## 413 MAX phase AlTi4N3(0001) grown on cubic indium arsenide (110), fit 3
r²SCAN+rVV10 results
remark: this method failed a lab check: work of separation
work per unit area to separate the interface into two free surfaces: 2.75 J m-2

## R-3m RbLaS2(0001) on I41/a CaWO4(112)
r²SCAN+rVV10 with HSE06 band edges results
VBM of RbLaS2 relative to CaWO4: 4.75 eV
CBM of RbLaS2 relative to CaWO4: 2.60 eV

## iridium/germanium(111)
DFT (r2SCAN) results
energy per unit interface area: 0.648 J m-2

## Mg2ZnSe2S (Cmc21)
hybrid DFT (HSE06) results
minimum vertical separation between the two lowest conduction bands near the CBM (HSE06, up to 5 eV): 1.02 eV